First-principles data

perovskite SrTiO3 with 3 Sr replaced by Y and 3 Ti by Al in a supercell of 8 formula units (stress-free P1 structure, one SQS configuration, axes of the pseudocubic cell with a ≤ b ≤ c) was studied in LDA (remark: the same calculation in PBEsol on the r2SCAN+rVV10 structure missed its lab check), where its high-frequency dielectric constant along a equals 5.40, its electronic dielectric constant ε_∞ along b equals 5.42 and its ε^∞_cc equals 5.33.

a single Cu adatom on two layers of pseudomorphic Ag on Mo(110) was studied in transition-state theory on RPBE with r²SCAN+rVV10's prefactor (remark: not checked against measurements; probably depends on the cell's size; the added element's arrangement is assumed; only a scale, as the barrier is under 3 kT), where its rate constant k_hop(400 °C) per path, easiest direction equals 1.9e+11 s⁻¹.

the gas-phase dissociative ionization e⁻ + SiMe3(NH2) → SiMe3 + NH2⁺ + 2 e⁻ was studied in ωB97M-V//ωB97X-D3(BJ) (remark: not checked against measurements), where its E_th (thermochemical, 0 K) equals 15.83 eV.

the formation of [CrF4(OH)(H2O)]²⁻(aq) and H⁺(aq) from [CrF4(H2O)2]⁻(aq) was studied in ωB97M-V/SMD//B3LYP-D4 with no outer waters and a literature proton hydration energy (remark: this method missed its lab check; the method's mean absolute error on like measurements is 4.1 log units), where its pKa value at 25 °C equals 11.9 and its standard-state reaction Gibbs free energy (25 °C) equals 68.0 kJ mol⁻¹.

Within ωB97M-V//PBE0-D3(BJ), the gas-phase reaction SbMe2(NHMe) → SbMe2 + NHMe (remark: not checked against measurements) is found to have a bond dissociation enthalpy, ΔH_298 of 244.7 kJ mol⁻¹, a ΔG_r at 298 K and 1 bar of 194 kJ mol⁻¹, a ΔG_r at 500 K and 1 bar of 158 kJ mol⁻¹ and a ΔG_r at 700 K and 1 bar of 124 kJ mol⁻¹.

the solution-phase exchange [SiO(OH)3]⁻ + C4H6O6 ⇄ [Si(C4H4O6)(OH)3]⁻ + H2O (solvent: water) (ligand, in any protonation state: L-tartrate) was studied in DLPNO-CCSD(T)/CBS//B3LYP-D4 plus ωB97M-V/SMD solvation with no outer waters (remark: not checked against measurements, and ωB97M-V/SMD's mean absolute error on binding constants is 8.1 log units), where its common logarithm of the reaction equilibrium constant at 25 °C equals 10.8.

Within ωB97M-V/C-PCM//B3LYP-D4 with no outer waters, the reaction of [Ti(OH)4(H2O)2] with C2H5NO2 in water to give [Ti(C2H4NO2)(OH)3(H2O)] and 2 H2O (ligand, in any protonation state: glycinate) (remark: not checked against measurements, and ωB97M-V/SMD's mean absolute error on binding constants is 8.1 log units) is found to have a common logarithm of the reaction equilibrium constant at 25 °C of 11.4.

the gas-phase reaction [Y(iPr)3]2 → 2 Y(iPr)3 was studied in r²SCAN-D4//PBE0-D3(BJ) (remark: not checked against measurements), where its Δ_dissH(298 K) equals 187.1 kJ mol⁻¹.

Within r2SCAN, an O atom (bonded to 2 Ga and 1 Zn; 3.02 Å from the defect) at interstitial H (charge -1; as H on metal; nearest metals Zn at 1.7 Å, In at 1.9 Å, Zn at 2.6 Å, Ga at 2.8 Å and Ga at 3.0 Å) in amorphous InGaZnO4 quenched at 270 K/ps (remark: not checked against measurements; a learned potential made the glass; usually not the lowest form at this charge; without the cell's charged background, about 0.2 eV higher per unit of positive charge; with the core hole its sign may differ) is found to have an initial-state O 1s binding energy relative to the average for oxygen in the defect-free film of 0.09 eV and a change in the atom's initial-state O 1s binding energy on introducing the defect of 0.02 eV.

an O vacancy holding one H in amorphous In-Ga oxide (In:Ga = 2:1) (total charge +1, H lying 2.75 Å from the closest O and forming bonds of 1.89, 2.12 and 2.44 Å to In) was studied in r2SCAN (remark: a learned potential made the glass; this method's wavenumbers just missed their lab check), where its largest harmonic wavenumber of the hydrogen vibrations equals 1354 1/cm and its q_Bader(H) equals -0.50 e.

Within r2SCAN, a free-standing 0.72 nm thick (100) film of NiAl in Pm-3m (5 atomic layers, both faces Al-terminated, with 6.1 F atoms/nm² adsorbed in an ordered layer on the top face, 300 K, current along [011]) (remark: not checked against measurements) is found to have a ballistic conductance per unit width at E − E_F = -0.2 eV of 8.83 G₀/nm, a ballistic conductance per unit width at E − E_F = -0.1 eV of 7.79 G₀/nm, a ballistic conductance per unit width at E − E_F = +0.1 eV of 8.89 G₀/nm and a ballistic conductance per unit width at E − E_F = +0.2 eV of 9.24 G₀/nm.

Within HISS, a substitutional As impurity at the Hf site in m-hafnium(IV) oxide (spin magnetic moments of 0 and 1 μB in charge states -3 and -4, respectively) (remark: one charge is never the lowest (negative U); the same atoms are lower as another defect; a lower electronic state was found; it has rearranged away from the named sites; such values missed their lab check) is found to have a Franck-Condon photoionization energy for electron release from charge -4 of 3.41 eV.

Within B2GP-PLYP-D3(BJ)//ωB97X-D3(BJ), e + SbH2(C2H3) → SbH2⁻ + C2H3 (dissociative attachment, gas phase) (remark: not checked against measurements) is found to have an E_th (thermochemical, 0 K) of 1.49 eV.

Within transition-state theory on optB88-vdW//r²SCAN+rVV10, the reaction O-H* + MoO2Br2 → O-MoO2Br* + HBr on methylated a-SiO2 representing SiOCH, with surface densities of 2.8 nm⁻² for Si-CH3 and 1.4 nm⁻² for OH (supercell area 1.45 nm², p_gas = 10 Pa) (remark: r2SCAN+rVV10 missed its lab check on sticking probabilities; one patch of a glass that a learned potential made; the slab may have a lower form) is found to have an Arrhenius activation energy of the reaction from the adsorbed state at 250 °C of 0.79 eV, a log10(k/s⁻¹) from the adsorbed state at 250 °C of 4.6, a log10 k_r (reverse reaction, k_r in s⁻¹) at 250 °C of 6.7 and a log10 γ (γ = reaction probability per collision) at 250 °C of -5.6.

The reaction Cl(g) → Cl(surface) on Si(111) bearing one Cl per top Si atom, following adsorption of 3.5 Cl per nm² (surface unit cell of 1.15 nm²) was studied in RPBE//r²SCAN+rVV10 (remark: r2SCAN+rVV10 missed its lab check on metals; a rebuilt layer, which a real surface needn't reach), where its coverage-averaged reaction energy, 0 → this coverage equals -1.74 eV.

Within CCSD(T)//PBE0-D3(BJ), the gas-phase reaction ZrCl3 → ZrCl2 + Cl (remark: not checked against measurements; a ground state's spin is unsure) is found to have a bond dissociation enthalpy, ΔH_298 of 510.2 kJ mol⁻¹.